Simulation summary

We ran r2SCAN meta-GGA on SmPtGa (space group Pnma) (remark: 4f moments left out) and found that its net magnetic moment μ is 0.00 Bohr magnetons per atom. When Fe₂Ba₃O₅ (space group Immm) is calculated with r2SCAN+U, the net magnetic moment μ is 0.00 Bohr magnetons per atom. We ran r2SCAN+rVV10 on CdI2-type silicon disulfide (space group P-3m1) and found that its net magnetic moment μ is 0.00 Bohr magnetons per atom. When ThPd (space group Pnma) is calculated with r2SCAN meta-GGA, the net magnetic moment μ is 0.00 Bohr magnetons per atom. We ran r2SCAN meta-GGA on Rh6Zn5Ga (space group C2/m) and found that its net magnetic moment μ is 0.00 Bohr magnetons per atom. We ran r2SCAN meta-GGA on Bi₃AsSe₃ (space group R3m) and found that its net magnetic moment μ is 0.00 Bohr magnetons per atom. We ran r2SCAN+rVV10 on SnSr₄N₄ (space group P-1) and found that its net magnetic moment μ is 0.00 Bohr magnetons per atom. We ran r2SCAN meta-GGA on RhMoSi (space group Pnma) (remark: the magnetic order is undecided) and found that its net magnetic moment μ is 0.00 Bohr magnetons per atom. We ran r2SCAN meta-GGA on α-ThSi2-type LaSi2 (space group I41/amd) and found that its net magnetic moment μ is 0.00 Bohr magnetons per atom. We ran r2SCAN+rVV10 on InCdAsS (space group R3m) and found that its net magnetic moment μ is 0.00 Bohr magnetons per atom. When AgPdMg₂ (space group P4/mmm) is calculated with r2SCAN meta-GGA, the net magnetic moment μ is 0.00 Bohr magnetons per atom. When RuSc₃Si₃ (space group C2/m) is calculated with r2SCAN meta-GGA, the net magnetic moment μ is 0.00 Bohr magnetons per atom. When TiZrN (space group Cmmm) is calculated with r2SCAN meta-GGA, the net magnetic moment μ is 0.00 Bohr magnetons per atom. We ran rev-vdW-DF2 on fluorite cadmium fluoride and found that its net magnetic moment μ is 0.00 Bohr magnetons per atom. We ran r2SCAN+rVV10 on BiGdNa (space group I4/mmm) (remark: the magnetic order is undecided) and found that its net magnetic moment μ is 2.64 Bohr magnetons per atom. We ran r2SCAN meta-GGA on W₃P (space group I-42m) and found that its net magnetic moment μ is 0.00 Bohr magnetons per atom. We ran r2SCAN meta-GGA on GaRu₂Pa (space group P4/mmm) and found that its net magnetic moment μ is 0.00 Bohr magnetons per atom. We ran r2SCAN0 on lutetium hafnate (space group C2/m) and found that its net magnetic moment μ is 0.00 Bohr magnetons per atom. We ran r2SCAN meta-GGA on In₅TlS₆ (space group P2₁/m) and found that its net magnetic moment μ is 0.00 Bohr magnetons per atom. We ran HSE06 hybrid DFT on Ho₃LiGe₂O₈F₂ (space group C2/c) (remark: 4f moments left out) and found that its net magnetic moment μ is 0.00 Bohr magnetons per atom. We ran HSE06 hybrid DFT on CuBaTeF (space group P4/nmm) and found that its net magnetic moment μ is 0.00 Bohr magnetons per atom. When InBiO₄ (space group Cmmm) is calculated with HSE06 hybrid DFT, the net magnetic moment μ is 0.00 Bohr magnetons per atom. We ran r2SCAN meta-GGA on Ga₃Ti₇Hf₃Sb₃ (space group P-62m) and found that its net magnetic moment μ is 0.00 Bohr magnetons per atom. We ran r2SCAN meta-GGA on orthorhombic palladium diselenide (space group Pbca) and found that its net magnetic moment μ is 0.00 Bohr magnetons per atom.